DFT results

Calculations on Fr₂CsScCl₆ in P2₁/c with r2SCAN+rVV10 yield a crystallographic density D_x of 3.86 g/cm3. Calculations on Y₂GeI₂ in R3̄m with rev-vdW-DF2 yield a crystallographic density D_x of 5.22 g/cm3 and a decomposition energy ΔE_d (compound minus competing phases) of -47 meV per atom. With DFT (PBE), we obtain for CaCuAs in P6₃/mmc a crystallographic density D_x of 4.87 g/cm3, a decomposition energy ΔE_d (compound minus competing phases) of -89 meV per atom, an atomization energy per atom of 3.62 eV per atom and a density of states at the Fermi energy of 0.03 per eV per atom. Calculations on GdPd2Cd6 in R-3 with DFT (PBE) yield a crystallographic density D_x of 9.07 g/cm3, a decomposition energy ΔE_d (compound minus competing phases) of 138 meV per atom, an atomization energy per atom of 1.96 eV per atom and a density of states at the Fermi energy of 0.50 per eV per atom. With r2SCAN+rVV10, we obtain for Bi₂Sn₅I₁₀ in P3̄m1 a crystallographic density D_x of 5.53 g/cm3, a decomposition energy ΔE_d (compound minus competing phases) of 13 meV per atom and an atomization energy per atom of 2.62 eV per atom. With r2SCAN+rVV10, we obtain for Cs₅Fe₂O₆ in C2/m a crystallographic density D_x of 4.72 g/cm3, a decomposition energy ΔE_d (compound minus competing phases) of 67 meV per atom, an atomization energy per atom of 3.98 eV per atom and a density of states at the Fermi energy of 0.78 per eV per atom. With r2SCAN+D4, we obtain for Cd(OH)₂ (cadmium hydroxide) in Imm2 a crystallographic density D_x of 4.84 g/cm3 and a decomposition energy ΔE_d (compound minus competing phases) of 77 meV per atom. Experimentally, Cd(OH)2 (hexagonal, P-3m1) has a density of 4.79 g/cm³. Calculations on La₂FeVO₆ in P2₁/c with r2SCAN+U yield a crystallographic density D_x of 6.55 g/cm3 and a decomposition energy ΔE_d (compound minus competing phases) of 2 meV per atom. Calculations on KNaMnI₄ in P4̄ with DFT (r2SCAN) yield a crystallographic density D_x of 3.34 g/cm3, a decomposition energy ΔE_d (compound minus competing phases) of 24 meV per atom and an atomization energy per atom of 2.70 eV per atom. Calculations on Rb₂VBr₄F₂ in I4/mmm with r2SCAN+U+rVV10 yield a crystallographic density D_x of 3.80 g/cm3 and a decomposition energy ΔE_d (compound minus competing phases) of 17 meV per atom. With optB86b-vdW, we obtain for SbNH3Cl5 in P1 a crystallographic density D_x of 2.48 g/cm3. With DFT (r2SCAN), we obtain for Li₂TaSbO₆ in Pnn2 a crystallographic density D_x of 6.18 g/cm3, a decomposition energy ΔE_d (compound minus competing phases) of 37 meV per atom and an atomization energy per atom of 5.43 eV per atom.